{"formula": "InSe3", "sg": "P1, No. 1", "xc": "r²SCAN+rVV10", "intralayer electron effective mass [m_e]": 0.44, "electron DOS mass m_de [m_e]": 1.0, "N_c at room temperature [cm^-3]": 2.6e+19, "E_CB2 − E_CB1 [eV]": 0.67, "valence-band hole effective mass [m_e]": 0.98, "hole mass m_h along the layers [m_e]": 0.66}
{"formula": "Co2(CO3)Cl2", "sg": "P21/m, No. 11", "xc": "r²SCAN+U+rVV10", "intralayer electron effective mass [m_e]": 26, "electron DOS mass m_de [m_e]": 17, "N_c at room temperature [cm^-3]": 1.7e+21, "gap to the next-higher conduction band in the same spin channel [eV]": 0.00, "valence-band hole effective mass [m_e]": 10, "hole mass m_h along the layers [m_e]": 7.0}
{"formula": "Na2B2O4(OH)4·6H2O", "sg": "P-1, No. 2", "xc": "r²SCAN+rVV10", "intralayer electron effective mass [m_e]": 2.0, "electron DOS mass m_de [m_e]": 2.4, "N_c at room temperature [cm^-3]": 9.1e+19, "E_CB2 − E_CB1 [eV]": 0.61, "valence-band hole effective mass [m_e]": 18, "hole mass m_h along the layers [m_e]": 14}
{"formula": "CmCl5", "sg": "P-1, No. 2", "xc": "r²SCAN+rVV10", "intralayer electron effective mass [m_e]": 7.5, "electron DOS mass m_de [m_e]": 9.5, "N_c at room temperature [cm^-3]": 7.4e+20, "gap to the next-higher conduction band in the same spin channel [eV]": 0.00, "valence-band hole effective mass [m_e]": 5.7, "hole mass m_h along the layers [m_e]": 4.6}